{"compound": "clean (0001) surface of ruthenium", "system": "C atom (bonded to 3 H and C; one of 4 alike) of intact adsorbed Hf(NEtMe)4, adsorbed at a surface density of 0.63 × 10¹⁴ per cm²", "method": "PBEsol ΔSCF on r2SCAN+rVV10 geometries", "remark": "its lab check passed, but had no case like this", "binding energy of the C 1s photoemission line (zero at the Fermi level, calibrated using one measured line) [eV]": 284.61}
{"compound": "bare Cu2O(111) surface", "system": "ligand transfer O* + SF4 → O-SF3* + F*, which hands F to a top Cu atom (originally bonded to 1 O), 1.24 nm² slab cell", "method": "rev-vdW-DF2//r2SCAN+rVV10", "remark": "not checked against measurements", "initial-state adsorption energy E_ads (negative values indicate binding) [eV]": -0.85, "ΔE_rxn (separated reactants → product, most favourable site found) [eV]": -0.78}
{"compound": "a-InGaZnO4 cooled at a rate of 3 × 10¹² K/s", "system": "O atom (neighbours Zn at 1.91 Å (which has 4 O), Zn at 1.97 Å (4 O), In at 2.08 Å (5 O), In at 2.56 Å (6 O)), melt-quench model no. 2, without defects, 1 eV smearing, energy calibration from the experimental ZnO peak position", "method": "r2SCAN with half a core hole", "remark": "not checked against measurements; a learned potential made the glass", "O K-edge XANES peak height (absolute cross section, peak 1 of 3) [Mb]": 0.95, "oxygen K-edge photoabsorption cross section at peak 2 of 3 [Mb]": 0.77, "σ_peak (O K-edge XAS, peak 3 of 3) [Mb]": 0.81}
{"compound": "Ge", "system": "interstitial O atom, at the measured lattice, charge 0, C1 but nearly C2 symmetry, local vibrational mode: the 2nd highest of 2", "method": "GGA-PBEsol", "harmonic vibrational frequency (64-site supercell, single k-point) [1/cm]": 419}
{"compound": "α-cristobalite SiO2(101) with 4.9 single silanols per nm²", "system": "etch step (*O)3SiF + HF(g) → (*O)2SiF2 + *OH (HF breaking the Si-O back bond, with a neighbouring group of the surface as the proton's relay), 1.63 nm² cell", "method": "ωB97M-V//r2SCAN+rVV10 with a CCSD(T) cluster correction", "remark": "r2SCAN+rVV10 missed its lab check on barriers", "intrinsic activation energy (relative to the adsorbed reactant) [eV]": 2.03, "transition-state energy vs. reactants at infinite separation [eV]": 1.44, "reverse barrier [eV]": 1.13}
{"compound": "gaseous TaMeCl4", "system": "name: tetrachloro(methyl)tantalum", "method": "ωB97M-V//ωB97X-D3(BJ)", "cation relaxation energy (E_relaxed − E_neutral geometry) [eV]": -1.79, "negative-ion energy change on relaxing from the neutral's geometry [eV]": -0.30}
{"compound": "gaseous aniline", "method": "binary-encounter-Bethe (BEB) theory on Hartree-Fock orbitals with an ωB97M-V threshold", "remark": "not checked against measurements", "total ionisation cross section σ_ion for 50 eV electrons [Å²]": 14.2, "total ionisation cross section σ_ion for 70 eV electrons [Å²]": 15.1, "total ionisation cross section σ_ion for 100 eV electrons [Å²]": 14.7, "total ionisation cross section σ_ion for 200 eV electrons [Å²]": 11.7, "total ionisation cross section σ_ion for 500 eV electrons [Å²]": 6.88, "total ionisation cross section σ_ion for 1000 eV electrons [Å²]": 4.17}
{"compound": "the gas-phase dissociative ionization e⁻ + MePO3H2 → PO(OH)2⁺ + CH3 + 2 e⁻", "system": "parent molecule: methylphosphonic acid", "method": "CCSD(T)//ωB97X-D3(BJ)", "remark": "not checked against measurements", "thermodynamic threshold energy at 0 K [eV]": 12.04}
{"compound": "one Cu adatom on surface-alloyed W(110) (top-layer atomic ratio Cu:W = 1:3)", "method": "transition-state theory on RPBE with r2SCAN+rVV10's prefactor", "remark": "not checked against measurements; the added element's arrangement is assumed; the prefactor is assumed, and may be tenfold off", "kex per path, adatom ↔ surface atom (T = 25 °C) [s⁻¹]": 22, "kex per path, adatom ↔ surface atom (T = 100 °C) [s⁻¹]": 3700, "kex per path, adatom ↔ surface atom (T = 250 °C) [s⁻¹]": 1.3e+06, "kex per path, adatom ↔ surface atom (T = 400 °C) [s⁻¹]": 3.2e+07}
{"compound": "the aqueous half-reaction [SnF3(OH)2(H2O)]⁻ + 2 H⁺ + 2 e⁻ ⇌ [SnF3]⁻ + 3 H2O", "method": "ωB97M-V/SMD//B3LYP-D4 with 12 explicit outer waters plus a DLPNO-CCSD(T) correction found without them", "remark": "the method's mean absolute error on like measurements is 0.09 V", "E° vs SHE [V]": 0.09}
{"compound": "baddeleyite-type HfO2", "system": "interstitial Ir atom, spin state with total moment 1 μB for defect charge +2 and 0 μB for defect charge +1", "method": "HISS", "remark": "the host also self-traps holes; such values missed their lab check", "emission linewidth at 0 K for hole capture by the +1 charge state [eV]": 0.49}
{"compound": "HfO4Zr", "space_group": "Pc", "system": "Cu substituting for Hf, polar orthorhombic phase, Hf and Zr in alternate (001) planes, charge -2, spin 1/2, about C1 symmetry, nucleus: O with 1 Cu at 2.11 Å, 2 Zr at 2.13 to 2.23 Å and 1 Hf at 2.21 Å, 2.11 Å from the atom with the most spin", "method": "r2SCAN on HSE06 geometries", "¹⁷O NQCC [MHz]": 1.30, "atomic spin population (Voronoi partitioning) [electrons]": 0.061}
{"compound": "bare copper(111)", "system": "reaction HfCl4 → HfCl3* + Cl* at a full inhibitor layer of (dimethylamino)dimethyl(octyl)silane (bound by SiMe2(nOct)(NMe2) → SiC12H28N* + ½ H2; 1.3 per nm²), less one molecule per cell,, surface cell area 1.48 nm², p = 10 Pa", "method": "transition-state theory on r2SCAN+rVV10", "remark": "not checked against measurements; with estimated vibrations", "Ea(from adsorbed state, 250 °C) in the Arrhenius rate law [eV]": 0.27, "base-10 logarithm of the Arrhenius A factor for reaction from the adsorbed precursor state in s⁻¹ at 250 °C": 13.1, "base-10 logarithm of the unimolecular rate constant from the adsorbed state in s⁻¹ at 250 °C": 10.5, "decadic logarithm of the reverse reaction rate constant, k in s⁻¹, at 250 °C": 11.9, "log10 of the site-normalized forward reaction rate in s⁻¹ at 250 °C, treating the reaction as irreversible": 4.1}
{"compound": "substitutional Mo on one Al site 1.1 Å below the Al-terminated Al3Ti(110) surface", "method": "BEEF-vdW on rescaled rev-vdW-DF2 geometries", "remark": "the same calculation in rev-vdW-DF2 missed its lab check on pure metals", "substitution energy of Mo for Al relative to bulk Mo and bulk Al [eV]": 0.56, "segregation energy relative to the equivalent site 4.0 Å below the surface (negative if this site is favored) [eV]": -0.22}
{"compound": "product complex that precedes separation into CH3OH and SiCl(OSiH3)3 in the vapor-phase HCl + Si(OCH3)(OSiH3)3 reaction", "system": "singlet; second reactant: a molecular model of a methoxy group; surface modeled: silica", "method": "r2SCAN-D4//ωB97X-D3(BJ)", "remark": "not checked against measurements", "ΔH_298 with respect to the isolated reactants [kJ/mol]": -8.7}
{"compound": "AlH(CH3)2 adsorbate on γ-phase TiAl(110) with Al termination", "method": "rev-vdW-DF2", "zero-point energy change on adsorption (ΔZPE) [eV]": 0.02, "q_Bader(ads) [e]": -1.14, "Δφ on adsorption at 1.37 nm² per adsorbate [eV]": -0.16, "highest adsorbate normal-mode frequency (harmonic approximation) [1/cm]": 3000}
{"compound": "gaseous SbH(iPr)", "system": "name: hydrido(isopropyl)antimony", "method": "ωB97M-V//ωB97X-D3(BJ)", "remark": "not checked against measurements", "adiabatic ionisation energy to the rearranged cation [eV]": 7.59}
{"compound": "zircon-type HfO4Si", "system": "interstitial H atom complexed with an interstitial H atom, most stable geometry for each charge state", "method": "HSE", "remark": "the pair may not be bound; not checked against measurements", "transition level (2+/0) above Ev [eV]": 3.85, "∂(ε(+2/0) − E_VBM)/∂P [meV/GPa]": -3, "pressure coefficient of the energy separation from the (+2/0) level up to the CBM [meV/GPa]": 27}
{"compound": "gaseous GaC9H16NO, the monomer of Ga2(C7H10NO)2(Me)4 (C7H10NO has SMILES [O-]N=C1CC2CCC1C2)", "system": "from the crystal with space group C2/c, 2 formula units per primitive cell", "method": "rev-vdW-DF2", "molecular dipole moment [D]": 2.43}
{"compound": "Pd2Si", "space_group": "P-62m", "system": "N migration by the interstitial mechanism, in the slowest direction, within the (001) plane", "method": "PBEsol + harmonic transition-state theory on rescaled r2SCAN geometries and vibrations", "remark": "not checked against measurements; one saddle of the network is mostly a move of host atoms, with an assumed prefactor", "log10 diffusivity (m²/s, T = 100 °C)": -29.7, "log10 diffusivity (m²/s, T = 400 °C)": -19.6, "log10 diffusivity (m²/s, T = 800 °C)": -14.9, "apparent activation energy of the diffusion coefficient at 400 °C [eV]": 1.69, "log10 D0 (D0 in m²/s, T = 400 °C)": -6.9}
{"compound": "a single Rh adatom on Rh(111) with Au in a quarter of its top layer", "method": "GGA-PBEsol", "remark": "functionals disagree on its spin; the added element's arrangement is assumed", "dTS(ad–Rh), shortest, lowest-barrier hop [Å]": 2.32, "perpendicular height at the transition state for the most favourable hop, referenced to the clean surface's highest atom [Å]": 1.76, "net atomic charge from Bader analysis at the saddle of the easiest hop [e]": 0.08, "unsigned Hirshfeld spin moment of the adatom in the transition state for the easiest hop [μ_B]": 0.53}
{"compound": "amorphous mixed oxide of indium, gallium and zinc in the atomic proportions 1:1:2", "system": "H atom (neighbours Zn at 1.74 Å (which has 3 O), In at 1.90 Å (4 O); nearest O at 2.90 and 2.92 Å) at an O vacancy holding two H (charge +2; as one H on metal and a hydroxyl; the missing O was bonded to 2 In and 2 Zn; nearest metals Zn at 1.8 Å, In at 2.1 Å, In at 2.4 Å, Zn at 3.0 Å and Ga at 3.4 Å)", "method": "r²SCAN", "remark": "such values missed their lab check, which had only other elements; a learned potential made the glass", "NQCC C_Q for ²H [MHz]": 0.046, "quadrupolar asymmetry parameter ηQ": 0.59}
{"compound": "clean Si(001)-(2×1) surface, εxx = εyy = +3.0%", "system": "reaction Ga (adatom) + Si (top layer) → Ga (top layer) + Si (adatom) (incorporation of an adatom), in-plane supercell area 2.51 nm²", "method": "rev-vdW-DF2//r2SCAN+rVV10", "remark": "not checked against measurements; a bare dimer is flat rather than buckled in some state; includes a rearrangement of the surface; on this stretched face a flat dimer may be lower", "incorporation energy (negative if favorable) [eV]": 0.33}
{"compound": "AsGa", "system": "Sc substituting for Ga, electrically neutral", "method": "HSE06 (partly with r2SCAN force constants) + T-matrix and Boltzmann transport", "remark": "the same calculation in r2SCAN missed its lab check; from a small supercell, whose images affect the defect strongly", "300 K lattice thermal conductivity at a defect density of 1E17 cm-3 [W/(m·K)]": 46.1, "phononic thermal conductivity at 300 K with 1 × 10¹⁸ defects per cubic centimeter [W/(m·K)]": 45.6, "lattice thermal conductivity (LTC) with 1 × 10^19 defects/cm^3 at T = 300 K [W/(m·K)]": 41.7, "κph (T = 300 K, N_def = 1 × 10²⁰ cm⁻³) [W/(m·K)]": 27.6, "kL (300 K, defect conc. 1e21 cm⁻³) [W/(m·K)]": 12.2}
{"compound": "the reaction 2 Co(CH2CHCH2)(CO)3(g) + SiHCl3(g) → Co2Si(s) + C2H4(g) + 2 C2H2(g) + 6 CO(g) + 3 HCl(g)", "method": "ωB97M-V with measured sublimation enthalpies and rev-vdW-DF2's formation energy of the solid", "remark": "this method missed its lab check", "298 K reaction enthalpy [eV]": 5.19}
{"compound": "conversion of Al(N(CH3)2)3* and CoCl2* into Al(N(CH3)2)3Cl* and CoCl* on aluminum/cobalt-terminated CoAl(110)", "method": "harmonic transition-state theory on optB88-vdW//rev-vdW-DF2", "remark": "the same calculation in rev-vdW-DF2 missed its lab check on barriers; the program warned about an electronic state; the barrier may be far too high, as the path may not begin at the reactant's lowest pose", "300 °C reverse rate constant per site at unit coverages, log10(k/s⁻¹)": 2.0}
{"compound": "Zr–NH2 bond cleavage in gas-phase Zr(NH2)", "method": "r2SCAN-D4//ωB97X-D3(BJ)", "remark": "not checked against measurements; a ground state's spin is unsure; an atom's spin-orbit lowering may be too small", "BDE at 0 K [eV]": 3.95}
{"compound": "Si(100)-(2×1), with one NH2 and one H on each dimer, and every NH2 on the same side of the row", "system": "(dimethylamino)trimethylsilane adsorbed, 1.18 nm² cell, gas at 10 Pa", "method": "transition-state theory on ωB97M-V//r2SCAN+rVV10", "remark": "not checked against measurements", "log10 θeq of the intact molecule at 250 °C, neglecting reactions": -8.0}
{"compound": "β-Si3N4(0001) with 6.0 NH2 and 6.0 NH per nm²", "system": "etch step (*N)2(*NH)Si(OH) + H2O(g) → (*N)2Si(OH)2···*NH2 (H2O adding across the Si-N back bond (to *NH)), 1.50 nm² cell", "method": "transition-state theory on rev-vdW-DF2//r2SCAN+rVV10", "remark": "r2SCAN+rVV10 missed its lab check on barriers", "log₁₀ of the barrier-crossing rate (s⁻¹ per free site) from the gas phase at 25 °C and 1 Torr": -22.6, "log₁₀ of the barrier-crossing rate (s⁻¹ per free site) from the gas phase at 250 °C and 1 Torr": -12.1, "log₁₀ of the barrier-crossing rate (s⁻¹ per free site) from the gas phase at 600 °C and 1 Torr": -6.4, "log10(k/s⁻¹) for barrier crossing from the adsorbed state at 25 °C": -20.6, "log10(k/s⁻¹) for barrier crossing from the adsorbed state at 250 °C": -6.8, "log10(k/s⁻¹) for barrier crossing from the adsorbed state at 600 °C": 0.5}
{"compound": "gas-phase electron-impact dissociative ionization e + PO2F → POF⁺ + O + 2e", "method": "PBE0-D3(BJ)//ωB97X-D3(BJ)", "remark": "not checked against measurements", "thermodynamic threshold energy at 0 K [eV]": 16.45}
{"compound": "splitting of adsorbed CHCHCHCHC into adsorbed CCHCHCHC and one hydrogen adatom on the silicon-terminated (10-11) plane of hexagonal MoSi2", "method": "harmonic transition-state theory on rev-vdW-DF2", "remark": "this method missed its lab check on barriers", "log10 of the forward rate coefficient in s⁻¹ at 200 °C": -4.4, "log10 of the forward rate coefficient in s⁻¹ at 300 °C": -1.2, "log10 of the forward rate coefficient in s⁻¹ at 400 °C": 1.0, "300 °C reverse rate constant per site at unit coverages, log10(k/s⁻¹)": -0.1}
{"compound": "amorphous Al2O3 with 7.2 OH per nm²", "system": "surface O atom (bonded to H and Al, and to Si of the adsorbate; 0.1 Å below the adsorbate-free surface's top heavy atom) beside intact adsorbed SiMeCl3, coverage 0.90 per nm²", "method": "r2SCAN on r2SCAN+rVV10 geometries", "remark": "one small patch, and a learned potential made the glass; the surface is metastable, as it has a lower form; at best metastable, as a reacted form is lower; a bond of the surface opens", "O Bader charge (ground state) [e]": -1.57, "Bader atomic charge q(O) in the core-hole final state, hole charge counted [e]": -1.13}